Calculations on NiAu2CuSn2 in #71 with GGA-PBEsol yield a bulk modulus of 122 GPa. Calculations on ordered Cd0.2Hg0.8Se0.4Te0.6 in #160 with GGA-PBEsol yield a bulk modulus of 45 GPa. With MACE-MPA-0 (machine-learned potential), we obtain for Ca2MgO3 in P-3m1 a bulk modulus of 115 GPa. With GGA-PBEsol, we obtain for MnNi4Ge in #12 a bulk modulus of 201 GPa. Calculations on ordered FrZn0.5Cd0.5Sb0.5As0.5 in #8 with PET-MAD-S 1.6 (machine-learned potential) yield a bulk modulus of 26 GPa. Calculations on Sr4CaO5 in I4/m with rigid-ion Morse (force field) yield a bulk modulus of 82 GPa. Calculations on TiRu4SiGe2 in #47 with GGA-PBEsol yield a bulk modulus of 250 GPa. Calculations on Li2MgCoN2 in #160 with r²SCAN (remark: not the ground state) yield a bulk modulus of 119 GPa. With PET-MAD-S 1.6 (machine-learned potential), we obtain for V8Ga2C3N3 in P-3m1 a bulk modulus of 195 GPa. Calculations on LaPd3In2 in P63/mmc with PET-OMAD-S (machine-learned potential) yield a bulk modulus of 98 GPa. Calculations on Ta5Nb in #166 with MACE-MPA-0 (machine-learned potential) yield a bulk modulus of 220 GPa. Calculations on ordered Mg0.5Zn1.5La in #123 with r²SCAN yield a bulk modulus of 46 GPa. With MACE-MPA-0 (machine-learned potential), we obtain for Hf2WIrO8 in #35 a bulk modulus of 215 GPa. Calculations on ordered Mg0.5Zn0.5Se in #122 with GGA-PBEsol yield a bulk modulus of 56 GPa. Calculations on CoRh2Se3S in #166 with SevenNet-0 (machine-learned potential) yield a bulk modulus of 91 GPa. Calculations on Ta2Nb3Fe in #8 with r²SCAN yield a bulk modulus of 175 GPa. Calculations on Fe3Ni2 in #53 with GGA-PBEsol yield a bulk modulus of 194 GPa. Measurements on Fe0.60Ni0.40 (alloy, Fm-3m) find a bulk modulus of 129 GPa (paramagnetic-state modulus). Calculations on Hf2Zr7 in #189 with GGA-PBEsol yield a bulk modulus of 102 GPa. Calculations on Si2Ge in #96 with GGA-PBEsol yield a bulk modulus of 71 GPa. Calculations on Au6Cu3Ga2 in #2 with GGA-PBEsol yield a bulk modulus of 148 GPa. Calculations on ordered Sr0.5Ca0.5WO4 in #3 with GGA-PBEsol yield a bulk modulus of 82 GPa. With PET-MAD-S 1.6 (machine-learned potential), we obtain for Ra2CaWO6 in #225 a bulk modulus of 90 GPa. With r²SCAN, we obtain for Ca2RuH6 in #225 a bulk modulus of 62 GPa. Calculations on SrLa2Mg3Pd6Hg3 in #22 with SevenNet-0 (machine-learned potential) yield a bulk modulus of 72 GPa. Calculations on RuIr2Co in I-4m2 with PET-OMat-S (machine-learned potential) yield a bulk modulus of 275 GPa. With GGA-PBEsol, we obtain for BaAl3GaO7 in P63 a bulk modulus of 156 GPa. Calculations on AgZnCdGaTe4 in #6 with GGA-PBEsol yield a bulk modulus of 45 GPa. Calculations on BaPdP in #187 with GGA-PBEsol yield a bulk modulus of 77 GPa. With GGA-PBEsol, we obtain for Cu8LiZn5 in C2/m a bulk modulus of 129 GPa. With MACE-MPA-0 (machine-learned potential), we obtain for Mg2CoRhSi in #26 a bulk modulus of 105 GPa. With MACE-MPA-0+D3(BJ) (machine-learned potential), we obtain for ordered SrTa0.5Nb0.5NO2 in #79 a bulk modulus of 158 GPa. With PET-OMat-S (machine-learned potential), we obtain for ZrRuPdGa in #119 a bulk modulus of 167 GPa.